1. Y8CP3S4 in R-3m, no. 166, Bi atom occupying an Y lattice site (next to 1 C, 2 P and 3 S), substituted fraction x = 1/16: HSE density of states within about 0.4 eV of the Fermi level 0.240 states/eV per atom
2. Zr6VGa2, slab cut parallel to the (10-10) plane, ca. 13 Å thick, in the ordered crystal's own setting, outermost Ga sites occupied by Sn: HISS calculated band gap 0.00 eV
3. Ti2ZrMoTe8 in P2/m, no. 10, 2D form, 2L: r2SCAN+rVV10 (remark: not the ground state) cleavage energy 0.38 J/m2
4. FeCoPd2P2 in P-4m2, no. 115: r2SCAN-L density of states within about 0.4 eV of the Fermi level 0.597 states/eV per atom
5. cubic Laves phase YCo2 in Fd-3m: r²SCAN lattice constant a 7.174 Å; vs experiment: a = 7.216 Å (Laves phase, X-ray powder diffraction)
6. (110) ordered Zr0.75Ti0.25Rh surface in P4/mmm, no. 123, film thickness 6.6 Å: GGA-PBEsol surface energy 1.78 J/m2
7. (001) Ta5Sb4 surface in I4/m, no. 87, film thickness 5.3 Å: HISS work function 4.69 eV
8. (100) Ru2AlP surface in Cmcm, no. 63, film thickness 4.6 Å: r²SCAN surface energy 2.28 J/m2
9. (110) Ca2Ru3O8 surface in C2/m, no. 12, film thickness 9.9 Å: GGA-PBEsol density of states within about 0.2 eV of the Fermi level 0.528 states/eV per atom, largest spin moment on one atom 0.000 μB
10. Sr2IrAuIn4 in Amm2, no. 38, neutral Au vacancy, 32-atom supercell, referenced to the pure elements: HSE (remark: doubtful: it includes the strain energy of another functional's geometry) formation energy 1.58 eV
11. (10-11) Pt2B surface in P6_3/mmc, no. 194, film thickness 4.9 Å: HSE (remark: doubtful) density of states within about 0.2 eV of the Fermi level 0.298 states/eV per atom
12. (110) Ta5Ru surface in C2/m, no. 12, film thickness 9.2 Å: SCAN+rVV10 density of states within about 0.2 eV of the Fermi level 0.776 states/eV per atom
13. HfS2Br2 in C2/m, sheet, 1 layer: HSE12 electron affinity 3.88 eV
14. MnNi14Sn in P4/mmm, no. 123, neutral Ni vacancy (site 5 of 5), supercell of 32 atoms: r²SCAN density of states within about 0.4 eV of the Fermi level 0.965 states/eV per atom, spin polarisation near the Fermi level -63.79 %, net spin moment of the cell 24.41 μB, largest spin moment on one atom 3.809 μB
15. InGa2P2Sb in Cm, no. 8, neutral P vacancy (next to 2 Ga and 2 In), 36-atom supercell, referenced to the pure elements: GGA-PBEsol (remark: doubtful) formation energy 2.46 eV
16. AgMnInTe3 in P1, no. 1, neutral Te self-interstitial, 36-atom supercell, referenced to the pure elements: DFT-LDA (remark: doubtful: it includes the strain energy of another functional's geometry) formation energy 1.06 eV
17. Ga8P2As3Sb3 in Pm, no. 6, neutral As-on-Ga antisite (site 6 of 8), 32-atom supercell, referenced to the pure elements: r2SCAN+SOC (remark: doubtful: it includes the strain energy of another functional's geometry) formation energy 2.07 eV
18. (100) ordered Ba0.5Ca0.5Te2 surface in P4/nbm, no. 125, film thickness 13.8 Å: GGA-PBEsol surface energy 0.45 J/m2
19. Ir3PtAl4 in P4/mmm, neutral Ir vacancy (next to 8 Al, 5 Ir and 1 Pt), 32-atom cell, from the pure elements: MACE-MPA-0 (machine-learned potential) formation energy 1.53 eV
20. SrCuGe in P4/nmm, no. 129, Li atom occupying a Cu lattice site, substituted fraction x = 1/8: r²SCAN substitution energy -0.37 eV
21. TaCoSi in F-43m, no. 216, W atom occupying a Ta lattice site, substituted fraction x = 1/8: GGA-PBEsol substitution energy 1.61 eV
22. ordered Sr0.5Ca0.5Bi3 in P4/mmm, no. 123, Ba atom occupying a Sr lattice site, substituted fraction x = 1/4: HSE substitution energy -0.23 eV
23. Co5B2Si in Fmmm, neutral B-on-Co antisite (4-fold site), 32-atom cell, from the pure elements: HSE (remark: doubtful: it includes the strain energy of another functional's geometry) formation energy 1.75 eV
24. (11-20) Ta3TiC4 surface in R-3m, no. 166, film thickness 7.8 Å: HISS work function 3.98 eV
25. Mo3Se3STe2 in Cm, no. 8: rVV10 calculated band gap 0.68 eV
26. Y3AgPd2Si2Ge in Amm2, no. 38: MS-B86bl density of states within about 0.4 eV of the Fermi level 0.481 states/eV per atom
27. MnPdTe in R3m, no. 160, Fe atom occupying a Mn lattice site, substituted fraction x = 1/8: GGA-PBEsol density of states within about 0.4 eV of the Fermi level 0.370 states/eV per atom, spin polarisation near the Fermi level 36.35 %, net spin moment of the cell 1.124 μB, largest spin moment on one atom 4.185 μB
28. ZrTa4Nb3N8 in P3m1, no. 156, C atom occupying a N lattice site (site 7 of 8), 12.5% C substitution: GGA-PBEsol density of states within about 0.4 eV of the Fermi level 0.297 states/eV per atom
29. BaLaFeO4 in I4mm, neutral Ba-on-La antisite, 35-atom cell: PBEsol+DMFT largest lasting moment of a d shell in the paramagnet 4.529 μB, largest instantaneous moment of a d shell 4.579 μB
30. TiTaNbRh in P4mm, (110) surface, 9.0 Å film: r²SCAN surface energy 2.36 J/m2
31. BaO6Cl2 in Fdd2, no. 43, F atom occupying an O lattice site (site 2 of 3), substituted fraction x = 1/24: r2SCAN+D3(BJ) substitution energy -1.25 eV
32. Sc2Ru6B in Fm-3m, no. 225: HSE (remark: doubtful: it includes the strain energy of another functional's geometry) formation energy -0.33 eV/atom